Calculated properties

Compound  Space group  System  Method  Nearest-neighbour Pb–N distance, charge state -2 [Å]  Distance of the Pb atom from the lattice site, charge -2 [Å]  Nearest-neighbour Pb–N distance, charge state -3 [Å]  Distance of the Pb atom from the lattice site, charge -3 [Å]
ScAl7N8  Cm  Pb on Al's site, an ordered alloy, on the 2a site with 4 N neighbours at a mean 1.91 Å  DD-RSH-CAM  2.42  0.25  2.48  0.39